Calculated properties

monoclinic ZrO2 (P21/c), Ga on Zr's site next to Nb on Zr's site, in its lowest form at each charge by HSE06 (remark: the supercell may bias an open shell's anisotropy; not checked against measurements) → dΔE_f/dε for (001) in-plane biaxial strain (positive in tension), q = -1, εF = 0 at the VBM 128 meV/%, first derivative of the defect formation energy with respect to tensile strain, [100] uniaxial stress, q = -1, Fermi level pinned at the top of the valence band 1 meV/%
monoclinic Ga₂O₃, substitutional Be on the Ga site adjacent to substitutional Zn on the Ga site, lowest-energy configuration for each charge state by r2SCAN (remark: the supercell may bias an open shell's anisotropy; not checked against measurements) → dΔE_f/dε for (001) in-plane biaxial strain (positive in tension), q = -1, εF = 0 at the VBM 61 meV/%, first derivative of the defect formation energy with respect to tensile strain, [100] uniaxial stress, q = -1, Fermi level pinned at the top of the valence band -1 meV/%
MgO, substitutional Sc on the Mg site adjacent to substitutional Ti on the Mg site, lowest-energy configuration for each charge state by DD-r2SCAN (remark: the pair may not be bound; the supercell may bias an open shell's anisotropy; not checked against measurements) → biaxial strain coefficient of the defect formation energy ((001) plane, tensile positive), lowest value over all orientations, charge state +2, Fermi energy at the valence-band edge -152 meV/%, upper bound over defect orientations of the formation energy change per unit tensile biaxial strain in the (001) plane, charge +2, Fermi level at VBM -122 meV/%, strain sensitivity of the defect formation energy under [110] uniaxial tensile stress, signed minimum over orientations (q = +2, Fermi level at VBM) -74 meV/%, maximum strain derivative of the defect formation energy over orientations, uniaxial tension along [110], charge state +2, Fermi level at the VBM -57 meV/%
baddeleyite-type HfO₂, substitutional Sr on the Hf site adjacent to substitutional W on the Hf site, lowest-energy configuration for each charge state by DD-r2SCAN (remark: the supercell may bias an open shell's anisotropy; not checked against measurements) → dΔE_f/dε for (001) in-plane biaxial strain (positive in tension), q = -1, εF = 0 at the VBM -210 meV/%, first derivative of the defect formation energy with respect to tensile strain, [100] uniaxial stress, q = -1, Fermi level pinned at the top of the valence band -105 meV/%
hafnon (HfSiO₄), substitutional B on the Si site adjacent to substitutional La on the Hf site, lowest-energy configuration for each charge state by DD-r2SCAN (remark: the supercell may bias an open shell's anisotropy; not checked against measurements) → dΔE_f/dε for (001) in-plane biaxial strain (positive in tension), q = -1, εF = 0 at the VBM -210 meV/%, strain sensitivity of the defect formation energy under [100] uniaxial tensile stress, signed minimum over orientations (q = -1, Fermi level at VBM) -104 meV/%, maximum strain derivative of the defect formation energy over orientations, uniaxial tension along [100], charge state -1, Fermi level at the VBM -95 meV/%
alpha-quartz SiO2 (P3221), Al on Si's site next to Al on Si's site, in its lowest form at each charge by DD-r2SCAN (remark: the supercell may bias an open shell's anisotropy; not checked against measurements) → dΔE_f/dε for (001) in-plane biaxial strain (positive in tension), q = -1, εF = 0 at the VBM -90 meV/%, strain sensitivity of the defect formation energy under [100] uniaxial tensile stress, signed minimum over orientations (q = -1, Fermi level at VBM) -53 meV/%, maximum strain derivative of the defect formation energy over orientations, uniaxial tension along [100], charge state -1, Fermi level at the VBM -31 meV/%
CaF₂ (Fm-3m, cubic), substitutional Na on the Ca site adjacent to substitutional Na on the Ca site, lowest-energy configuration for each charge state by HSE06 (remark: the supercell may bias an open shell's anisotropy; not checked against measurements) → biaxial strain coefficient of the defect formation energy ((001) plane, tensile positive), lowest value over all orientations, charge state -1, Fermi energy at the valence-band edge -93 meV/%, upper bound over defect orientations of the formation energy change per unit tensile biaxial strain in the (001) plane, charge -1, Fermi level at VBM -18 meV/%, strain sensitivity of the defect formation energy under [110] uniaxial tensile stress, signed minimum over orientations (q = -1, Fermi level at VBM) -26 meV/%, maximum strain derivative of the defect formation energy over orientations, uniaxial tension along [110], charge state -1, Fermi level at the VBM -5 meV/%
rutile SnO₂ (P4₂/mnm, tetragonal), substitutional Al on the Sn site adjacent to substitutional Nb on the Sn site, lowest-energy configuration for each charge state by HSEsol (remark: the supercell may bias an open shell's anisotropy; not checked against measurements) → dΔE_f/dε for (001) in-plane biaxial strain (positive in tension), q = +1, εF = 0 at the VBM 95 meV/%, first derivative of the defect formation energy with respect to tensile strain, [100] uniaxial stress, q = +1, Fermi level pinned at the top of the valence band 19 meV/%